DFT results

double perovskite Sr₂ErRuO₆, T = 600 K; DFT (r2SCAN); κ_lat (a axis): 1.8 W m-1 K-1; κ_L,b: 1.8 W m-1 K-1; lattice thermal conductivity κ_l in the c direction: 1.9 W m-1 K-1
thorium tritelluride (P2₁/m), T = 300 K; r²SCAN+rVV10; κ_lat (a axis): 2.2 W m-1 K-1; κ_L,b: 2.9 W m-1 K-1; lattice thermal conductivity κ_l in the c direction: 0.55 W m-1 K-1
NiGa₂CrO₆ (C2/c), T = 300 K; r²SCAN+U; κ_lat (a axis): 16 W m-1 K-1; κ_L,b: 16 W m-1 K-1; lattice thermal conductivity κ_l in the c direction: 24 W m-1 K-1
Y₂AgAuO₄ (P6̄m2), T = 300 K; DFT (r2SCAN); κ_lat (a axis): 12 W m-1 K-1; κ_L,b: 12 W m-1 K-1; lattice thermal conductivity κ_l in the c direction: 16 W m-1 K-1
Sr₃Ga₃Ge₂TaO₁₄ (P321), T = 600 K; DFT (r2SCAN); lattice contribution to the thermal conductivity: 1.1 W m-1 K-1; lattice thermal conductivity without isotope scattering: 1.1 W m-1 K-1; κ_ph with boundary scattering for 100 nm grains: 1.1 W m-1 K-1; phonon thermal diffusivity: 0.41 mm²/s; isochoric volumetric heat capacity: 2.81 MJ/(m³ K); heat-capacity-weighted phonon–phonon linewidth in per cent of frequency: 6.6
TlScSe₂ (R3̄m), T = 300 K; r²SCAN+rVV10; lattice contribution to the thermal conductivity: 1.7 W m-1 K-1; lattice thermal conductivity without isotope scattering: 1.8 W m-1 K-1; κ_ph with boundary scattering for 100 nm grains: 1.4 W m-1 K-1; phonon thermal diffusivity: 1.1 mm²/s; isochoric volumetric heat capacity: 1.56 MJ/(m³ K); heat-capacity-weighted phonon–phonon linewidth in per cent of frequency: 4.1
copper aluminum ditelluride (I4̄2d), T = 600 K; r²SCAN+rVV10; lattice contribution to the thermal conductivity: 4.7 W m-1 K-1; lattice thermal conductivity without isotope scattering: 4.7 W m-1 K-1; κ_ph with boundary scattering for 100 nm grains: 2.5 W m-1 K-1; phonon thermal diffusivity: 3.1 mm²/s; isochoric volumetric heat capacity: 1.51 MJ/(m³ K); heat-capacity-weighted phonon–phonon linewidth in per cent of frequency: 3.0
BaAgBiS₃ (P2₁/m), T = 300 K; r²SCAN+rVV10; lattice contribution to the thermal conductivity: 1.0 W m-1 K-1; lattice thermal conductivity without isotope scattering: 1.0 W m-1 K-1; κ_ph with boundary scattering for 100 nm grains: 0.80 W m-1 K-1; phonon thermal diffusivity: 0.67 mm²/s; isochoric volumetric heat capacity: 1.53 MJ/(m³ K); heat-capacity-weighted phonon–phonon linewidth in per cent of frequency: 7.8
BaMn(PO₄)F₂ (P2₁/c), T = 300 K; r²SCAN+U; lattice contribution to the thermal conductivity: 1.4 W m-1 K-1; lattice thermal conductivity without isotope scattering: 1.4 W m-1 K-1; κ_ph with boundary scattering for 100 nm grains: 1.3 W m-1 K-1; phonon thermal diffusivity: 0.60 mm²/s; isochoric volumetric heat capacity: 2.32 MJ/(m³ K); heat-capacity-weighted phonon–phonon linewidth in per cent of frequency: 3.8
Ba₃AlSb₃ (Cmce), T = 600 K; r²SCAN+rVV10; κ_lat (a axis): 0.61 W m-1 K-1; κ_L,b: 0.65 W m-1 K-1; lattice thermal conductivity κ_l in the c direction: 0.68 W m-1 K-1
Ba2Yb(BO3)2Cl (P21/m), at 600 K; DFT (r2SCAN); κ_lat (a axis): 1.1 W m-1 K-1; κ_L,b: 1.1 W m-1 K-1; lattice thermal conductivity κ_l in the c direction: 0.79 W m-1 K-1
americium arsenate (I4₁/a), T = 600 K; DFT (r2SCAN); κ_lat (a axis): 3.7 W m-1 K-1; κ_L,b: 3.7 W m-1 K-1; lattice thermal conductivity κ_l in the c direction: 3.0 W m-1 K-1
LaBiSe₃ (P2₁/m), T = 300 K; r²SCAN+rVV10; κ_lat (a axis): 0.89 W m-1 K-1; κ_L,b: 1.8 W m-1 K-1; lattice thermal conductivity κ_l in the c direction: 1.2 W m-1 K-1
Na3LiPb2O6 (C2/m), at 300 K; DFT (r2SCAN); κ_lat (a axis): 2.6 W m-1 K-1; κ_L,b: 2.5 W m-1 K-1; lattice thermal conductivity κ_l in the c direction: 2.1 W m-1 K-1
CaGd₂O₄ (Pnma), T = 300 K; DFT (r2SCAN); lattice contribution to the thermal conductivity: 2.4 W m-1 K-1; lattice thermal conductivity without isotope scattering: 2.4 W m-1 K-1; κ_ph with boundary scattering for 100 nm grains: 2.1 W m-1 K-1; phonon thermal diffusivity: 0.98 mm²/s; isochoric volumetric heat capacity: 2.48 MJ/(m³ K); heat-capacity-weighted phonon–phonon linewidth in per cent of frequency: 4.5
GeSi (P6̄m2), T = 600 K; DFT (r2SCAN); κ_lat (a axis): 42 W m-1 K-1; κ_L,b: 42 W m-1 K-1; lattice thermal conductivity κ_l in the c direction: 29 W m-1 K-1
AgGaSnS₄ (I4̄), T = 600 K; r²SCAN+rVV10; κ_lat (a axis): 1.2 W m-1 K-1; κ_L,b: 1.2 W m-1 K-1; lattice thermal conductivity κ_l in the c direction: 1.2 W m-1 K-1
wadeite-type Rb₂SnSi₃O₉, T = 300 K; DFT (r2SCAN); lattice contribution to the thermal conductivity: 2.5 W m-1 K-1; lattice thermal conductivity without isotope scattering: 2.5 W m-1 K-1; κ_ph with boundary scattering for 100 nm grains: 1.9 W m-1 K-1; phonon thermal diffusivity: 1.2 mm²/s; isochoric volumetric heat capacity: 2.00 MJ/(m³ K); heat-capacity-weighted phonon–phonon linewidth in per cent of frequency: 2.4
zinc tetraborate (Cmcm), T = 600 K; DFT (r2SCAN); lattice contribution to the thermal conductivity: 11 W m-1 K-1; lattice thermal conductivity without isotope scattering: 11 W m-1 K-1; κ_ph with boundary scattering for 100 nm grains: 7.6 W m-1 K-1; phonon thermal diffusivity: 2.4 mm²/s; isochoric volumetric heat capacity: 4.38 MJ/(m³ K); heat-capacity-weighted phonon–phonon linewidth in per cent of frequency: 1.8
Hf₂MoO₆ (P1̄), T = 600 K; r²SCAN+U; κ_lat (a axis): 12 W m-1 K-1; κ_L,b: 7.2 W m-1 K-1; lattice thermal conductivity κ_l in the c direction: 8.3 W m-1 K-1
Y₂MnScS₆ (P2₁/c), T = 600 K; DFT (r2SCAN); lattice contribution to the thermal conductivity: 1.2 W m-1 K-1; lattice thermal conductivity without isotope scattering: 1.2 W m-1 K-1; κ_ph with boundary scattering for 100 nm grains: 1.1 W m-1 K-1; phonon thermal diffusivity: 0.58 mm²/s; isochoric volumetric heat capacity: 1.99 MJ/(m³ K); heat-capacity-weighted phonon–phonon linewidth in per cent of frequency: 5.0
GaAlN₂ (P3m1), T = 300 K; DFT (r2SCAN); lattice contribution to the thermal conductivity: 190 W m-1 K-1; lattice thermal conductivity without isotope scattering: 200 W m-1 K-1; κ_ph with boundary scattering for 100 nm grains: 50 W m-1 K-1; phonon thermal diffusivity: 75 mm²/s; isochoric volumetric heat capacity: 2.48 MJ/(m³ K); heat-capacity-weighted phonon–phonon linewidth in per cent of frequency: 0.31
MgSbAsO₆ (P3̄1c), T = 600 K; DFT (r2SCAN); κ_lat (a axis): 6.7 W m-1 K-1; κ_L,b: 6.7 W m-1 K-1; lattice thermal conductivity κ_l in the c direction: 2.9 W m-1 K-1
AuInS2 (P63/mmc), at 300 K; DFT (r2SCAN); κ_lat (a axis): 5.7 W m-1 K-1; κ_L,b: 5.7 W m-1 K-1; lattice thermal conductivity κ_l in the c direction: 13 W m-1 K-1